Computed values

formula  symmetry  system  measured  theory  result
Co3SiY  I4mm, No. 107  -  -  DFT (r2SCAN)  mass per unit volume 6.63 g/cc; signed distance to the hull of all other phases (positive above) 85 meV atom⁻¹; cohesive energy per atom 4.94 eV atom⁻¹; electronic density of states at the Fermi level N(E_F) 0.60 per eV per atom
Cu2O6RuZr  P1, No. 1  -  -  DFT (r2SCAN)  mass per unit volume 6.21 g/cc; signed distance to the hull of all other phases (positive above) 120 meV atom⁻¹; cohesive energy per atom 5.35 eV atom⁻¹
Mn3P2  C2/m  -  Mn3P2 (phase not stated): density 5.12 g/cm³ (291 K)  r2SCAN+rVV10  mass per unit volume 5.64 g/cc; cohesive energy per atom 4.07 eV atom⁻¹; electronic density of states at the Fermi level N(E_F) 0.464 per eV per atom
filled beta-Mn-type CMo3Re2  -  -  -  DFT (r2SCAN)  mass per unit volume 13.59 g/cc; signed distance to the hull of all other phases (positive above) 82 meV atom⁻¹; cohesive energy per atom 6.59 eV atom⁻¹; electronic density of states at the Fermi level N(E_F) 0.80 per eV per atom
rock-salt chromium monoselenide  -  -  CrSe (P63/mmc): density 6.1 g/cm³  DFT (r2SCAN)  mass per unit volume 5.78 g/cc; signed distance to the hull of all other phases (positive above) 29 meV atom⁻¹; cohesive energy per atom 3.70 eV atom⁻¹; electronic density of states at the Fermi level N(E_F) 0.39 per eV per atom
NbCr2C2  R-3m  -  -  DFT (r2SCAN)  mass per unit volume 6.51 g/cc; signed distance to the hull of all other phases (positive above) 36 meV atom⁻¹; cohesive energy per atom 5.95 eV atom⁻¹; electronic density of states at the Fermi level N(E_F) 0.42 per eV per atom
B8Ca15  P-62m, No. 189  spin-paired calculation  -  DFT (r2SCAN)  mass per unit volume 1.51 g/cc; cohesive energy per atom 3.49 eV atom⁻¹; electronic density of states at the Fermi level N(E_F) 0.722 per eV per atom
ScRu3Au  Pbcm  -  -  DFT (r2SCAN)  mass per unit volume 11.61 g/cc; signed distance to the hull of all other phases (positive above) 80 meV atom⁻¹; cohesive energy per atom 5.58 eV atom⁻¹; electronic density of states at the Fermi level N(E_F) 0.62 per eV per atom
Li3Ni2Sc  P3, No. 143  -  -  DFT (r2SCAN)  mass per unit volume 3.22 g/cc; signed distance to the hull of all other phases (positive above) 87 meV atom⁻¹; cohesive energy per atom 3.17 eV atom⁻¹; electronic density of states at the Fermi level N(E_F) 0.58 per eV per atom
Mo3N2H  P63/mmc  -  -  DFT (r2SCAN)  mass per unit volume 9.19 g/cc; signed distance to the hull of all other phases (positive above) 20 meV atom⁻¹; cohesive energy per atom 5.20 eV atom⁻¹; electronic density of states at the Fermi level N(E_F) 0.23 per eV per atom
tristrontium diarsenide  Cmcm, No. 63  -  -  DFT (r2SCAN)  mass per unit volume 4.02 g/cc; cohesive energy per atom 3.52 eV atom⁻¹
FeO5ScTi  P21/c, No. 14  -  -  r2SCAN+U  mass per unit volume 4.49 g/cc
BiOY  P4/nmm, No. 129  -  -  r2SCAN+rVV10  mass per unit volume 8.15 g/cc; signed distance to the hull of all other phases (positive above) 108 meV atom⁻¹; cohesive energy per atom 5.63 eV atom⁻¹; electronic density of states at the Fermi level N(E_F) 0.16 per eV per atom
Si3Sr3Y2  P21/c, No. 14  -  -  DFT (r2SCAN)  mass per unit volume 3.55 g/cc; signed distance to the hull of all other phases (positive above) 33 meV atom⁻¹; cohesive energy per atom 4.05 eV atom⁻¹; electronic density of states at the Fermi level N(E_F) 0.34 per eV per atom
B4Ca2CoRh4  Fmmm, No. 69  -  -  DFT (r2SCAN)  mass per unit volume 6.93 g/cc; signed distance to the hull of all other phases (positive above) 36 meV atom⁻¹; cohesive energy per atom 5.64 eV atom⁻¹; electronic density of states at the Fermi level N(E_F) 0.35 per eV per atom
BiSc3Te6  P4/mmm, No. 123  -  -  r2SCAN+rVV10  mass per unit volume 6.28 g/cc; signed distance to the hull of all other phases (positive above) 274 meV atom⁻¹; cohesive energy per atom 3.90 eV atom⁻¹; electronic density of states at the Fermi level N(E_F) 0.17 per eV per atom
IrO7V2  P21/m, No. 11  -  -  r2SCAN+rVV10  mass per unit volume 6.04 g/cc; signed distance to the hull of all other phases (positive above) 184 meV atom⁻¹; cohesive energy per atom 5.61 eV atom⁻¹; electronic density of states at the Fermi level N(E_F) 0.22 per eV per atom
CCrMnTi  P4/nmm, No. 129  -  -  DFT (PBEsol)  mass per unit volume 6.46 g/cc; signed distance to the hull of all other phases (positive above) 70 meV atom⁻¹; electronic density of states at the Fermi level N(E_F) 0.56 per eV per atom
Ba2TaO5  P-1  -  -  DFT (r2SCAN)  mass per unit volume 7.13 g/cc; signed distance to the hull of all other phases (positive above) 39 meV atom⁻¹; cohesive energy per atom 6.30 eV atom⁻¹
CoMnNi2Si2  P-3m1, No. 164  -  -  DFT (r2SCAN)  mass per unit volume 7.09 g/cc; signed distance to the hull of all other phases (positive above) 42 meV atom⁻¹; cohesive energy per atom 4.91 eV atom⁻¹; electronic density of states at the Fermi level N(E_F) 0.33 per eV per atom
BNiTa  P-62m, No. 189  -  -  DFT (r2SCAN)  mass per unit volume 12.73 g/cc; signed distance to the hull of all other phases (positive above) 72 meV atom⁻¹; cohesive energy per atom 6.87 eV atom⁻¹; electronic density of states at the Fermi level N(E_F) 0.27 per eV per atom
YFeC2  Amm2  -  -  DFT (r2SCAN)  mass per unit volume 5.63 g/cc; cohesive energy per atom 6.29 eV atom⁻¹; electronic density of states at the Fermi level N(E_F) 0.034 per eV per atom
FePdPt6  Fm-3m, No. 225  -  -  DFT (r2SCAN)  mass per unit volume 18.52 g/cc; signed distance to the hull of all other phases (positive above) 31 meV atom⁻¹; cohesive energy per atom 5.51 eV atom⁻¹; electronic density of states at the Fermi level N(E_F) 1.09 per eV per atom
CrGa6Ti11  P-62m, No. 189  -  -  DFT (r2SCAN)  mass per unit volume 5.68 g/cc; signed distance to the hull of all other phases (positive above) 120 meV atom⁻¹; cohesive energy per atom 4.34 eV atom⁻¹; electronic density of states at the Fermi level N(E_F) 0.72 per eV per atom